Simulation summary

rev-vdW-DF2 run on bare iridium (111) substrate, band of the up-and-down vibration of H bonded to three Ir (one mode per cell) at the reacting site after the step Ru(EtCp)2 → C14H17Ru* + H* (Ru(EtCp)2 dissociates at a C-H bond of an ethyl's CH3), lateral cell size 1.0 nm² (remark: such values missed their lab check in r2SCAN+rVV10; the product may have lower forms) finished: ν̃_harm = 1160 cm^-1
r2SCAN+rVV10 on rescaled rev-vdW-DF2 geometries run on near-surface F migration away from the bulk at stepped Rh(211), fluorine at 1.4 atoms/nm², resurfacing from the most favorable site at most 2.15 Å deep to the most favorable surface site (remark: not checked against measurements; the slab may have a lower magnetic state; a host atom moved far off its site; the saddle leads to a state with a displaced host atom) finished: overall ΔE‡ (no ZPE correction) = 0.01 eV
r2SCAN+rVV10 run on regular In-O bond near the interface of Al2O3-covered In0.5Ga0.5As(001) (cation-terminated), 0.5 Å into the amorphous Al2O3 from interface 1, the upper cation-terminated (001) face of In0.5Ga0.5As against Al2O3, total charge 0, reaction: among the atoms of In-O + HF, a step that breaks In-O and F-H and forms O-H (remark: one path at one site in one model; not checked against measurements) finished: reaction energy = -1.07 eV
hybrid DFT (HSE06) run on zinc-blende gallium phosphide, substitutional titanium on the gallium site (Ti(Ga)), charge -1, spin 1, about Td symmetry, nucleus: P with 3 Ga at 2.33 Å and 1 Ti at 2.45 Å, 2.45 Å from the atom with the most spin, mean of 4 alike (remark: the isotropic part lacks core polarization) finished: smallest-magnitude principal value of the ³¹P hyperfine tensor = -47.8 MHz, intermediate-magnitude principal value of the ³¹P hyperfine tensor = -47.8 MHz, ³¹P A-tensor principal component of greatest magnitude = -50.2 MHz
DFT (PBEsol) run on Ca-doped wurtzite ZnS with Ca on 33.3% of cation sites, no applied stress, one quasirandom Zn32Ca16S48 supercell, single-domain homogeneous reversal by way of the h-BN-type structure (remark: not checked against measurements) finished: polarisation switching barrier = 143.2 meV per formula unit, energy difference between the reversed and initial states at fixed dopant positions = 2.2 meV per formula unit, spontaneous polarization Ps (half the switched charge along c) = 50.7 μC cm⁻²
rev-vdW-DF2//r2SCAN+rVV10 run on hydrogen-covered germanium (110) surface, neutral Se atom on Ge's site, 1.36 nm² slab cell (remark: r2SCAN+rVV10 missed its lab check; includes a rearrangement of the surface) finished: subsurface segregation energy from layer 6 to layer 2, negative if favored = -0.51 eV
ωB97X-D3(BJ) run on gas-phase PtHF5···BH3 adduct formed prior to ligand exchange to PtH2F4 and BH2F, triplet electronic state finished: Σq_Hirshfeld (atoms of reactant 1) = -0.21 e, total spin population on the atoms of the first reactant = 1.09
HISS run on sphalerite-type cadmium telluride, substitutional fluorine on the tellurium site (F(Te)), spin magnetic moments of 1 and 0 μB in charge states 0 and -1, respectively (remark: one charge is never the lowest (negative U); it has rearranged away from the named sites; one vibration describes it poorly; from an extrapolated curve; such barriers missed their lab check, and real ones can be far lower) finished: ΔEb for hole capture, q = -1 (classical, from potential energy curves along the configuration coordinate) = 0.35 eV
RPBE on r2SCAN geometries run on copper dialuminide (CuAl2) in I4/mcm, vacancy-mediated cobalt diffusion, Co_Al + V_Al start, lowest-energy pair with Co on the Cu site, rich limits from the elemental phases or spontaneous vacancy formation, competing phases ignored (remark: the same calculation in r2SCAN missed its lab check; diffusion in real samples may be far faster) finished: Cu-rich activation energy for diffusion via equilibrium vacancies = 1.65 eV, Al-rich activation energy for diffusion via equilibrium vacancies = 1.88 eV
LAK on r2SCAN geometries run on amorphous In-Ga-Zn-O (In:Ga:Zn = 1:3:2), Ga atom (bonded to 4 O; 2.92 Å from the defect) at an O vacancy (charge +2; the missing O was bonded to 1 In and 2 Ga; nearest metals In at 2.2 Å, Ga at 2.4 Å, Ga at 2.8 Å, Ga at 2.9 Å and Zn at 3.0 Å) (remark: such values missed their lab check; a learned potential made the glass; the sign means little, as η is near 1) finished: gallium-71 quadrupolar coupling C_Q = 19.4 MHz
rev-vdW-DF2 run on Nb on Te's site in free-standing monolayer 2H-MoTe2 (remark: such values missed their lab check) finished: (−/2−) charge transition level above the VBM = 1.74 eV, (−/2−) charge transition level below the CBM = -0.64 eV, charge-state transition energy E(-1/-2) on the absolute vacuum scale = -3.34 eV
DFT (PBEsol) run on polar Pca2₁ phase of HfO2 with 6.25 cat.% Y and compensating vacancies on 1.56% of O sites, (001)-oriented film at -3% epitaxial strain, biaxial, one Hf30Y2O63 special quasirandom structure, uniform switching through the Pbcm phase, oxygen ions passing through the cation planes (remark: not checked against measurements) finished: polarisation switching barrier = 124.8 meV per formula unit, energy difference between the reversed and initial states at fixed dopant positions = 2.2 meV per formula unit, spontaneous polarization Ps (half the switched charge along c) = 66.5 μC cm⁻²
optB88-vdW//rev-vdW-DF2 run on elementary step CH3CH2OH* → CH2CH2OH* + H* on CH2CHCHCH2-covered Mo(110) with 1.8 preadsorbed CH2CHCHCH2 per nm², simulation cell of 1.12 nm² in the surface plane (remark: the same calculation in rev-vdW-DF2 missed its lab check on clean surfaces' barriers; the layer has a lower arrangement that the search missed; any barrier to entering the layer is left out) finished: saddle-point energy with respect to the gaseous reactant = -0.03 eV
HISS run on amorphous gallium zinc oxide (5:1 Ga:Zn) with one O replaced by Cl, O site, d(Ga–O) = 1.86, 1.86, 1.95 Å in the defect-free cell, EF = E_CBM, chemical potentials from ½Cl2 and ½O2 (remark: a learned potential made the glass; not checked against measurements; one site in one model; the ion has left its site, so it's more like an interstitial near a neutral vacancy) finished: defect formation energy, q = -1 = 2.05 eV
TASK run on near-interfacial C atom occupying one Si site in a stack of SiO2 on the polar planes of 4H-SiC, at a depth of 3.8 Å in 4H-SiC, measured from interface 2 between its C face (000-1) and SiO2 (remark: one site in one model; shallow levels aren't counted) finished: lowest-energy charge state throughout the 4H-SiC gap = 0.00 e
ωB97M-V/SMD//B3LYP-D4 run on TS of Ge-Si bond scission in GeH(SiH3)2-SiH3 (SiGe cluster model) via acid hydrolysis by H3O⁺ in aqueous solution, 3 further explicit waters, etchant at 1 mol/L, direct path with no adduct; at this point: Ge-O forms, Ge-Si breaks and 2 H transfers finished: Wiberg bond index of the Ge–Si bond to the leaving group = 0.48, net atomic charge of the germanium centre from intrinsic atomic orbitals = 0.13 e, IAO partial charge of the leaving silicon atom = 0.43 e, Wiberg bond order of the Ge–O bond being formed = 0.13